DFT results

Formula, Space group, System, Theory, Remark, Result
calcium zirconium cobalt silicide (CaZrCo4Si4), No. 12, "(010) surface plane, 3.8 Å film", r2SCAN meta-GGA, doubtful: it includes the strain energy of another functional's geometry, specific surface energy 2.22 J m-2
BiCdO2Cl, No. 11, "2D slab, 1 layer", PBE+D3(BJ), -, ionisation energy 6.90 eV